Q: What does PBEsol give for YSc4N5 (space group R-3m) (-1% uniaxial strain along [0001])?
A: The a-axis length is 3.225 angstrom, the cell length c is 39.02 angstrom, the density ρ is 4.800 g/cm3, the mean distance to the closest neighbouring atom is 2.262 angstrom, the minimum distance from Y to its nearest neighbors is 2.350 angstrom and the distance from Y to its farthest first-shell neighbor is 2.350 angstrom.

Task: estimate the r2SCAN result for Hf$_{3}$Co$_{4}$Ni$_{2}$Si$_{6}$ (space group No. 22).
Answer: electronic density of states near the Fermi level (within about 0.4 eV) 0.578 states/eV per atom

Q: What does LDA give for Sn$_{3}$MoS$_{8}$ (space group No. 187) (remark: doubtful: it includes the strain energy of another functional's geometry)?
A: The formation energy is -0.42 eV/atom.

Q: What does PBEsol give for CuAlNCl (space group No. 160)?
A: The atomic volume is 15.6 Å³/atom.

Task: estimate the rev-vdW-DF2 result for ScNi$_{6}$AsP$_{3}$ (space group No. 187) (+2.4% uniaxial deformation along [0001], cell otherwise fixed).
Answer: electronic density of states near the Fermi level (within about 0.4 eV) 0.565 states/eV per atom, strain energy per atom 5.313 meV atom⁻¹ and tension-positive uniaxial stress 5.762 GPa

Q: What does PBEsol give for SrFe$_{2}$Bi$_{2}$ (space group No. 139)?
A: The atomic volume is 23.3 Å³/atom.

Task: estimate the PW91 result for CoPdGe$_{2}$ (space group No. 31) (uniaxially strained by -1.5% along [100]).
Answer: atomic volume 15.0 Å³/atom

Q: What does LDA give for GeSiO$_{4}$ (space group No. 5) (uniaxially strained by -0.5% along [001])?
A: The average electron effective mass is 0.62 m₀.